Calculated properties

D019 Mn₃Ge
functional: LDA
gain of a non-collinear order over the lowest collinear one: 18.8 meV per magnetic atom
gain of a non-collinear order with the crystal held: 21.9 meV per magnetic atom
gain of a non-coplanar order over the lowest flat or collinear one: 0.0 meV per magnetic atom
gain of the lowest order found, collinear or not, over the try's own: 33.8 meV per magnetic atom
angle between the nearest spins that lie on no one line: 120 °
net moment per magnetic atom with spins free to turn: 0.00 μB

Bi₄Fe₂O₉ (bismuth iron oxide) (R3)
functional: r2SCAN+rVV10
gain of a non-collinear order over the lowest collinear one: 2.8 meV per magnetic atom
gain of a non-collinear order with the crystal held: 5.7 meV per magnetic atom
gain of the lowest order found, collinear or not, over the try's own: 2.8 meV per magnetic atom
lead of the lowest order, collinear or not, over parallel spins: 266 meV per magnetic atom

Mn₄SiB₂ (Cmmm)
functional: r2SCAN
gain of a non-collinear order over the lowest collinear one: 0.0 meV per magnetic atom
gain of a non-collinear order with the crystal held: 0.0 meV per magnetic atom
gain of a non-coplanar order over the lowest flat or collinear one: 0.0 meV per magnetic atom
gain of the lowest order found, collinear or not, over the try's own: 0.0 meV per magnetic atom
net moment per magnetic atom with spins free to turn: 0.00 μB
magnetisation with spins free to turn: 0.00 T

trimanganese silicide (Mn₃Si) (P6₃/mmc)
functional: r2SCAN
gain of a non-collinear order over the lowest collinear one: 101.1 meV per magnetic atom
gain of a non-collinear order with the crystal held: 105.8 meV per magnetic atom
gain of a non-coplanar order over the lowest flat or collinear one: 0.0 meV per magnetic atom
gain of the lowest order found, collinear or not, over the try's own: 101.1 meV per magnetic atom
angle between the nearest spins that lie on no one line: 120 °
net moment per magnetic atom with spins free to turn: 0.00 μB